Simulation summary

Compound; Symmetry; Case; Method; Remark; Result; lab value
Ge2Si(001); C2, no. 5; 12.1 Å thick hydrogen-passivated film; r2SCAN meta-GGA; -; E_surf with the bulk solid and H2 molecules as reference states 0.272 J m⁻²; -
Sc8As3PSe4; R-3m, no. 166; substitutional chlorine impurity at the selenium site (site 1 of 2), site fraction 1/8; HISS; -; DOS near E_F (about ±0.4 eV) 0.324 states/eV per atom; -
ZrSn4S10; C2/m, no. 12; -; rev-vdW-DF2; -; harmonic average of the effective mass of holes over crystal directions 0.591 m_e; -
Cs2KAu3C6; C2/m, no. 12; -; r2SCAN meta-GGA; -; calculated band gap 2.09 eV; -
Ag3Cu; R-3m; (11-20) surface, 5.6 Å film; EAM (force field); -; surface energy 1.04 J m⁻²; -
ordered Hf0.5Zr0.5Ag; -; (110)-cut slab, ~7 Å thick, outermost Zr replaced by Nb; PBEsol+DMFT; -; "highest long-lived on-site d-electron moment in the paramagnetic (PM) phase 0.518 μ_B; largest instantaneous d-shell magnetic moment 1.863 μ_B; mass enhancement m*/m 1.212"; -
NiSnSb; R-3m, no. 166; -; r2SCAN meta-GGA; -; volume per atom 20.8 Å³/atom; -
Ni5InP; P4/mmm, no. 123; substitutional cobalt impurity at the nickel site (12-fold site), site fraction 1/20; SOGGA; -; ΔE_sub 0.66 eV; -
Bi2O2S(100); Pnnm, no. 58; 3.8 Å thick film; HSE06 hybrid DFT; -; calculated band gap 2.55 eV; -
Bi5SbSe2Te7; P1, no. 1; neutral interstitial bismuth, calculated in a cell of 30 atoms; HSE06+D3(BJ); -; "calculated max. energy gap near E_F 0.240 eV; calculated occupied-unoccupied gap 0.000 eV"; -
orthorhombic PtSi; -; substitutional lithium impurity at the platinum site, site fraction 1/16; r2SCAN+SOC; -; DOS near E_F (about ±0.4 eV) 0.242 states/eV per atom; -
CoIn(10-10); P6/mmm, no. 191; 10.4 Å thick film; r2SCAN+rVV10; -; WF 4.46 eV; -
TaNiSi(10-10); P-62m, no. 189; 5.3 Å thick film; HSE06 hybrid DFT; -; WF 3.86 eV; -
Cu2AlTeSe2(110); Cmc21, no. 36; 11.9 Å thick film; DFT (PBEsol); -; surface energy 0.43 J m⁻²; -
BaTiO3; C2/c; (001) surface, 8.9 Å film; HSE06 hybrid DFT; -; CBM depth below vacuum 1.32 eV; BaTiO3 (phase not stated): electron affinity = 3.82 eV (conduction band minimum relative to vacuum)
WTiMo2Se8; Imm2, no. 44; neutral molybdenum antisite on the selenium site (site 4 of 4), calculated in a cell of 24 atoms; r2SCAN+rVV10; -; "mean outward NN displacement Δr around the defect -0.190 angstrom; largest atomic shift in the host crystal 0.264 angstrom"; -
1T-HfS2; -; substitutional copper impurity at the hafnium site, site fraction 1/9; rVV10; doubtful; ΔE_sub 6.28 eV; -
RbK2SnSb3; Cm, no. 8; -; HSE06 hybrid DFT; doubtful: it includes the strain energy of another functional's geometry; heat of formation -0.42 eV atom⁻¹; -
La3RuIn(10-10); P63/mmc, no. 194; 13.0 Å thick film; BLYP; -; DOS near E_F (about ±0.2 eV) 0.874 states/eV per atom; -
IrPtNi2Al4(100); I4mm, no. 107; 10.1 Å thick film; OFR2; doubtful: it includes the strain energy of another functional's geometry; surface energy 1.65 J m⁻²; -
YGa6; P4/nbm; neutral Ga vacancy (3-fold site), 28-atom cell, Ga-rich; SevenNet-l3i5 (machine-learned potential); -; E_form 0.33 eV; -
La6Bi2AsTe3; P-1, no. 2; substitutional lead impurity at the bismuth site, site fraction 1/6; DFT (PBEsol); -; ΔE_sub 0.87 eV; -
GeSi6; I41/amd, no. 141; substitutional gallium impurity at the silicon site (site 1 of 3), 1.67% Ga doping; r2SCAN meta-GGA; -; "lattice parameter a 3.873 angstrom; c-axis lattice parameter 38.32 angstrom; ⟨d⟩ from the doped site to its 4 NNs 2.387 angstrom; relative change in mean atomic volume 0.191 %"; -
ScHfCo2(110); P4/mmm, no. 123; 6.6 Å thick film; DFT (PBEsol); -; highest spin moment of any atom 0.000 μ_B; -